| crystal | case | functional | remark | result |
|---|---|---|---|---|
| SiHCl2 adsorbed on Mo(110) | - | r2SCAN+rVV10//rev-vdW-DF2 | the same calculation in rev-vdW-DF2 missed its lab check; some starts fell apart, so it may be short-lived | reaction energy to form it from the gases HCl, SiH4 and H2 -3.98 eV |
| NH2NH adsorbed on Rh(111) | - | optB88-vdW//rev-vdW-DF2 | the same calculation in rev-vdW-DF2 missed its lab check | E_f (vs. NH3(g), H2(g)) 0.47 eV |
| SiH on Ru(10-11) | - | r2SCAN+rVV10//rev-vdW-DF2 | the same calculation in rev-vdW-DF2 missed its lab check | E_f (vs. SiH4(g), H2(g)) -2.60 eV |
| interstitial O in amorphous InGaZnO4 | at a site where it rests at charge 0 as a peroxide ion, with O bonded to Ga at 1.95 Å, In at 2.29 Å, and O bonded to Ga at 1.90 Å, Zn at 1.97 Å, Fermi level at the conduction band minimum, against ½O2 | r2SCAN | a learned potential made the glass; not checked against measurements, and a related check on crystals missed; a single hole may be bound too weakly; one site in one model | defect formation energy, q = -1 0.42 eV |